We ran DFT-r2SCAN on ZrPd$_{4}$Au$_{7}$ [P$\bar{1}$] and found that its electric field gradient V$_{zz}$ at Zr is 3.33 ×10²¹ V/m², its electric field gradient asymmetry η at the zirconium nucleus is 0.35, its magnitude of C$_{Q}$(Zr) is 14.2 MHz and its highest zero-field quadrupole resonance frequency of the Zr nuclei is 4.15 MHz.
When Y6SbP2Te3 [C2/m] is calculated with r2SCAN+rVV10, the electric field gradient V$_{zz}$ at Sb is 2.67 ×10²¹ V/m², the electric field gradient asymmetry η at the antimony nucleus is 0.80, the magnitude of C$_{Q}$(Sb) is 35.0 MHz, the highest zero-field quadrupole resonance frequency of the Sb nuclei is 9.57 MHz, the electric field gradient V$_{zz}$ at P is -0.64 ×10²¹ V/m² and the electric field gradient asymmetry η at the phosphorus nucleus is 0.25.
When Ni$_{5}$RhPt$_{6}$ [Immm] is calculated with DFT-r2SCAN, the electric field gradient V$_{zz}$ at Rh is 2.40 ×10²¹ V/m² and the electric field gradient asymmetry η at the rhodium nucleus is 0.92.
We ran DFT-r2SCAN on ScCo$_{2}$GeC [Cmcm] and found that its electric field gradient V$_{zz}$ at C is -3.11 ×10²¹ V/m² and its electric field gradient asymmetry η at the carbon nucleus is 0.51.
We ran DFT-r2SCAN on Sr$_{3}$Cu$_{2}$O$_{6}$ [I4/mmm] and found that its electric field gradient V$_{zz}$ at Cu is 2.29 ×10²¹ V/m², its electric field gradient asymmetry η at the copper nucleus is 0.07, its magnitude of C$_{Q}$(Cu) is 12.2 MHz and its highest zero-field quadrupole resonance frequency of the Cu nuclei is 6.10 MHz.
When NaLiBe$_{2}$F$_{6}$ [C2/c] is calculated with DFT-r2SCAN, the electric field gradient V$_{zz}$ at Na is 0.77 ×10²¹ V/m², the electric field gradient asymmetry η at the sodium nucleus is 0.25, the magnitude of C$_{Q}$(Na) is 1.94 MHz, the highest zero-field quadrupole resonance frequency of the Na nuclei is 0.979 MHz, the electric field gradient V$_{zz}$ at Li is -0.189 ×10²¹ V/m² and the electric field gradient asymmetry η at the lithium nucleus is 0.12.
We ran DFT-r2SCAN on Ac$_{3}$MnRe$_{2}$N$_{8}$ [P$\bar{3}$m1] and found that its electric field gradient V$_{zz}$ at Mn is -1.62 ×10²¹ V/m², its electric field gradient asymmetry η at the manganese nucleus is 0.00, its magnitude of C$_{Q}$(Mn) is 12.9 MHz, its highest zero-field quadrupole resonance frequency of the Mn nuclei is 3.87 MHz, its electric field gradient V$_{zz}$ at Re is -20.1 ×10²¹ V/m² and its electric field gradient asymmetry η at the rhenium nucleus is 0.00.
We ran DFT-r2SCAN on LiCuZrS$_{3}$ [P2$_{1}$/m] and found that its electric field gradient V$_{zz}$ at Li is -0.078 ×10²¹ V/m², its electric field gradient asymmetry η at the lithium nucleus is 0.13, its magnitude of C$_{Q}$(Li) is 0.075 MHz, its highest zero-field quadrupole resonance frequency of the Li nuclei is 0.038 MHz, its electric field gradient V$_{zz}$ at Cu is 1.75 ×10²¹ V/m² and its electric field gradient asymmetry η at the copper nucleus is 0.99.